DFT results

Ag2ZnSnTe4 in I-42m, -1.5% uniaxial strain along [001] by MACE-MPA-0 (machine-learned potential) => E(ε) − E(0) 0.464 meV per atom, axial stress under uniaxial loading (tensile positive) -0.292 GPa
Cs2ZnS2 in No. 72, biaxially strained by +1.5% in the (001) plane by LDA => E(ε) − E(0) 1.900 meV per atom, mean in-plane stress (negative in compression) 0.773 GPa
Ga2AlN3 in Cm, +1.5% biaxial strain in the (100) plane by MACE-MPA-0 (machine-learned potential) => E(ε) − E(0) 4.990 meV per atom, mean in-plane stress (negative in compression) 4.663 GPa
potassium monofluorophosphate in No. 62, uniaxial strain ∥ [100]: +2.4% by PBEsol => E(ε) − E(0) 0.785 meV per atom, axial stress under uniaxial loading (tensile positive) 0.853 GPa
In6P5As in C222, +2% biaxial strain in the (001) plane by GFN1-xTB (tight binding) => E(ε) − E(0) 4.606 meV per atom, mean in-plane stress (negative in compression) 1.384 GPa
CaZn2Sb2 in No. 164, biaxially strained by -1.5% in the (0001) plane by PET-MAD-S 1.6 (machine-learned potential) => E(ε) − E(0) 3.967 meV per atom, mean in-plane stress (negative in compression) -1.682 GPa
Hf3ZrO8 in No. 38, biaxially strained by +0.8% in the (100) plane by PET-OMAD-S+D3(BJ) (machine-learned potential) => E(ε) − E(0) 1.363 meV per atom, mean in-plane stress (negative in compression) 2.445 GPa
SnSi2GeO8 in C2, +2.4% uniaxial strain along [010] by PBEsol => E(ε) − E(0) 0.765 meV per atom, axial stress under uniaxial loading (tensile positive) 0.698 GPa
TiRuO4 in No. 113, biaxially strained by +1% in the (100) plane by MACE-MPA-0 (machine-learned potential) => E(ε) − E(0) 1.151 meV per atom, mean in-plane stress (negative in compression) 1.705 GPa
ZrSi5N8 in No. 6, biaxially strained by -2.4% in the (100) plane by PBE => E(ε) − E(0) 14.52 meV per atom, mean in-plane stress (negative in compression) -8.431 GPa
SnGe2SiO8 in Pmmm, +1.5% biaxial strain in the (001) plane by rigid-ion Morse (force field) => E(ε) − E(0) 8.937 meV per atom, mean in-plane stress (negative in compression) 9.476 GPa
MgZn3O4 in P3m1, +1.5% uniaxial strain along [0001] by LDA => E(ε) − E(0) 1.173 meV per atom, axial stress under uniaxial loading (tensile positive) 2.188 GPa